{"compound": "Au-Sn compound AuSn", "space_group": "Pnma", "system": "(100) facet, 13.0 Å thick", "method": "hybrid DFT (HSE06)", "electron work function [eV]": 4.45}
{"compound": "Co3Ag2Al", "space_group": "C2/m", "system": "(100) surface, 4.1 Å film", "method": "PBEsol+SOC", "electron work function [eV]": 4.30}
{"compound": "Mn-Pd compound MnPd10", "space_group": "C2/m", "system": "(100) facet, 13.4 Å thick", "method": "vdW-DF2", "electron work function [eV]": 5.31}
{"compound": "zirconium cobalt silicide ZrCoSi3", "space_group": "Cmmm", "system": "(100) facet, 7.6 Å thick", "method": "hybrid DFT (HSE06)", "electron work function [eV]": 4.58}